| Compound | System | Theory | Remark | ¹⁷O quadrupole coupling constant (C_Q) [MHz] |
|---|---|---|---|---|
| low-density amorphous InGaZnO₄ (4.75 g/cm³) | O atom (bonded to 2 In and 1 Ga; to 3 In and 1 Ga without the defect; 2.51 Å from the defect) at an O vacancy holding two H (charge +2; as one H on metal and a hydroxyl; the missing O was bonded to 2 In and 1 Ga; nearest metals Ga at 1.7 Å, In at 2.0 Å, In at 2.3 Å, In at 3.6 Å and Zn at 4.6 Å) | HSE06 on r²SCAN geometries | such values missed their lab check; a learned potential made the glass | 5.86 |